r²SCAN+U+rVV10 predicts that Na6Mn3Cl14 (P3) has a net spin moment of 0.57 μB/atom.
r²SCAN+rVV10 predicts that VAg3Se3S (R3m) has a shear elastic modulus of 8.1 GPa, a modulus of elasticity in tension of 21.9 GPa, a Poisson coefficient of 0.35, a crystal density of 4.86 g/cm3, a bulk modulus B of 24.5 GPa and an A_U of 2.2.
r²SCAN+U predicts that MnBa2PoO6 (Fm-3m) has a calculated direct band gap of 0.62 eV and a calculated band-gap energy (incl. SOC) of 0.24 eV.
r²SCAN gives the strontium bismuth zinc oxide Sr2BiZnO5 (Cmc2_1) a mean Bader basin volume V_Bader of Sr of 16.2 Å³, a mean Bader basin volume V_Bader of Bi of 15.5 Å³, a mean Bader basin volume V_Bader of Zn of 10.5 Å³ and a mean Bader basin volume V_Bader of O of 14.3 Å³.
r²SCAN+SOC gives C10H11N3O4 (P-1) a magnitude of the valence-band spin splitting of 0.00 meV, a k-linear spin-splitting coefficient of the valence band of 0.00 eV Å, a spin splitting of the conduction band of 0.00 meV and a spin-splitting coefficient α_CB of 0.00 eV Å.
r²SCAN gives In3O3(PO4) (R3m) a distance between the nearest phosphorus and oxygen atoms of 1.54 Å and a distance between the nearest indium and oxygen atoms of 2.01 Å.
r²SCAN+rVV10 predicts that C7H19CoN12 (P-1) has a Co-site V_zz of 2.28 ×10²¹ V/m², a η of the EFG at Co of 0.87, a magnitude of the Co quadrupole coupling constant of 23.1 MHz and a maximum cobalt nuclear quadrupole resonance (NQR) frequency of 4.55 MHz.
r²SCAN predicts that Ca2RhPd (P4/mmm) has a real part of the dielectric function at 633 nm of -10 and an imaginary part of the relative permittivity at 633 nm of 11.
r²SCAN+rVV10 gives the sodium lead chloride NaPbCl3 (Cmcm) a Na-site V_zz of -0.49 ×10²¹ V/m², a η of the EFG at Na of 0.96, a magnitude of the Na quadrupole coupling constant of 1.23 MHz, a maximum sodium nuclear quadrupole resonance (NQR) frequency of 0.703 MHz, a Pb-site V_zz of 2.62 ×10²¹ V/m² and a η of the EFG at Pb of 0.62.
r²SCAN+rVV10 gives C6H6NO8PrS (P-1) a C24 of -0.6 GPa, a C25 of -3.1 GPa, a C26 of -3.7 GPa, a C34 of 1.9 GPa, a C35 of -23.0 GPa and a C36 of -1.4 GPa.
r²SCAN predicts that the Nb-Mo-Cu compound Nb2MoCu (P4/mmm) has an interband part of Im ε(ω) at a photon energy of 0.5 eV of 60, an interband part of Im ε(ω) at a photon energy of 0.75 eV of 59, an interband part of Im ε(ω) at a photon energy of 1 eV of 45, an interband part of Im ε(ω) at a photon energy of 1.25 eV of 31, an interband part of Im ε(ω) at a photon energy of 1.5 eV of 37 and an interband part of Im ε(ω) at a photon energy of 2 eV of 25.
r²SCAN+rVV10 gives the yttrium indium selenide Y3InSe6 (Cmc2_1) a distance between the nearest indium and selenium atoms of 2.55 Å and a distance between the nearest yttrium and selenium atoms of 2.80 Å.
r²SCAN predicts that the Ir-Ti-Al compound Ir2TiAl (P4/mmm) has a density of states at the Fermi level with spin-orbit coupling of 0.43 per eV per atom and a spin-orbit-corrected cohesive energy E_coh of 6.26 eV atom⁻¹.
r²SCAN+U gives Sr2MnO4 (I4/mmm) an electron band mass of 0.43 m0.
r²SCAN gives the Y-Ag-Ga compound YAg8Ga4 (I4/mmm) a n(Ga 4p) per atom summed over filled states of 2.7 and a mean energy of the filled gallium 4p states measured from the Fermi level of -3.65 eV.
r²SCAN predicts that the plutonium manganese ruthenium silicide PuMnRuSi2 (I-4m2) has a density of states at the Fermi energy of 0.64 per eV per atom.